DFT results

| Compound | Symmetry | Method | Result |
|---|---|---|---|
| CsO<sub>4</sub>OsRb<sub>2</sub> | I-4m2 | DFT (r2SCAN) | electron mass (in the ab plane) 6.9 m_e; electron mass (along c) 14 m_e |
| Ge<sub>2</sub>N<sub>2</sub>O | Cc | DFT (r2SCAN) | nearest neighbours (Ge–O) 1.76 Å; nearest neighbours (Ge–N) 1.83 Å |
| Ba4O3 | P-43m | r2SCAN+rVV10 | electron density of states mass 2.2 m_e; effective density of conduction states at 300 K 8e+19 per cm³; distance to the next conduction band 0.62 eV; hole mass 0.54 m_e; hole density of states mass 1.5 m_e; effective density of valence states at 300 K 4.4e+19 per cm³ |
| La2Mg3Sn4 | Cmce | DFT (r2SCAN) | interband ε2 (3 eV) 15; interband ε2 (5 eV) 6.5 |
| Ge<sub>3</sub>Mn<sub>10</sub>Si<sub>3</sub> | P-62m | DFT (r2SCAN) | magnetisation 1.60 T; spin polarisation at Fermi level -14 % |
| AsPS<sub>4</sub> | P-1 | r2SCAN+rVV10 | electrons per atom (filled shells, As 4s) 1.9; band centre from the valence band top (filled shells, As 4s) -9.73 eV; electrons per atom (filled shells, As 4p) 2.6; electrons per atom (filled shells, P 3p) 2.8; electrons per atom (filled shells, S 3p) 4.4; band centre from the valence band top (filled shells, S 3p) -2.53 eV |
| Al<sub>2</sub>CaO<sub>4</sub> | P6<sub>3</sub> | r2SCAN + SOC | valence spin splitting 0.00 meV; conduction spin splitting 0.00 meV |
| Co<sub>4</sub>InMn | F-43m | DFT (r2SCAN) | magnetisation 1.61 T; spin polarisation at Fermi level -66 % |